Within GGA-PBEsol, CuCdY2 in P4/mmm (remark: without LO-TO splitting) is found to have an ω_max(Γ) of 172 cm^-1.
PbAg2BeO4 in I-4 was studied in MACE-MPA-0 (machine-learned potential) (remark: without LO-TO splitting), where its ω_max(Γ) equals 591 cm^-1.
MoI6 in R-3 (at 8 gigapascals) was studied in LDA (remark: without LO-TO splitting), where its ω_max(Γ) equals 205 cm^-1.
AgHI2 in I4/mcm (lattice fixed to that of KHI2) was studied in r²SCAN (remark: without LO-TO splitting), where its ω_max(Γ) equals 664 cm^-1.
Within SG4, Nb3Ti in P4/mmm (remark: without LO-TO splitting) is found to have an ω_max(Γ) of 229 cm^-1.
ThCr2Si2-type Co2SrSi2 in I4/mmm was studied in r²SCAN (remark: without LO-TO splitting), where its ω_max(Γ) equals 402 cm^-1.
Nb2Mo3 in R-3m (at 2 GPa) was studied in r²SCAN (remark: without LO-TO splitting), where its ω_max(Γ) equals 249 cm^-1.
Sn2Au2Ba in I4/mmm (+4.5% shear deformation between [110] and [001]) was studied in AM05 (remark: doubtful: it relaxed to a cell whose proportions differ from the given one's by over 8%; without LO-TO splitting), where its ω_max(Γ) equals 140 cm^-1.
CSi3 in P3m1 was studied in PET-MAD-S 1.6 (machine-learned potential) (remark: without LO-TO splitting), where its ω_max(Γ) equals 822 cm^-1.
Al2Cu3Ni in Cmmm was studied in SevenNet-0 (machine-learned potential) (remark: without LO-TO splitting), where its ω_max(Γ) equals 314 cm^-1.
Within SevenNet-l3i5 (machine-learned potential), Pt2CaSiGe in I4mm (remark: without LO-TO splitting) is found to have an ω_max(Γ) of 321 cm^-1.
Within PET-MAD-S 1.6 (machine-learned potential), Cu4AuZr in F-43m ((111) plane strained biaxially by -0.8%) (remark: without LO-TO splitting) is found to have an ω_max(Γ) of 345 cm^-1.
Within PET-MAD-S 1.6 (machine-learned potential), Ga5N4Sb in Imm2 (lattice fixed to that of Ga5N4As) (remark: without LO-TO splitting) is found to have an ω_max(Γ) of 691 cm^-1.
Within GGA-PBEsol, WRh3 in P63/mmc (remark: without LO-TO splitting) is found to have an ω_max(Γ) of 254 cm^-1.
Within GGA-PBEsol, HfCr2N in P4/nmm (remark: without LO-TO splitting) is found to have an ω_max(Γ) of 590 cm^-1.
CuAuSrGe2 in I-4m2 ((001) plane strained biaxially by +1.5%) was studied in HSE (remark: without LO-TO splitting), where its ω_max(Γ) equals 222 cm^-1.
SnSi11 in P3m1 was studied in r²SCAN (remark: without LO-TO splitting), where its ω_max(Γ) equals 501 cm^-1.
KRbMg2Bi2 in P4mm was studied in PET-OMat-S (machine-learned potential) (remark: without LO-TO splitting), where its ω_max(Γ) equals 230 cm^-1.
Cu2AuAg5 in I4/mmm was studied in MACE-MPA-0 (machine-learned potential) (remark: without LO-TO splitting), where its ω_max(Γ) equals 186 cm^-1.
PtMn2Ge in P4/mmm (under uniaxial strain of -3.6% in the [100] direction, other dimensions fixed) was studied in r²SCAN (remark: without LO-TO splitting), where its ω_max(Γ) equals 269 cm^-1.
Ta3Nb in Immm (at 8 gigapascals) was studied in r²SCAN (remark: without LO-TO splitting), where its ω_max(Γ) equals 206 cm^-1.
Within SevenNet-0 (machine-learned potential), PtAuAg2 in P-6m2 (remark: without LO-TO splitting) is found to have an ω_max(Γ) of 158 cm^-1.
WTaGe2Si2 in Cm was studied in SevenNet-0 (machine-learned potential) (remark: without LO-TO splitting), where its ω_max(Γ) equals 312 cm^-1.
Within PET-OMat-S (machine-learned potential), Pd5Co in P-62m (+2.25% biaxial strain in (10-10), no Poisson relaxation) (remark: without LO-TO splitting) is found to have an ω_max(Γ) of 188 cm^-1.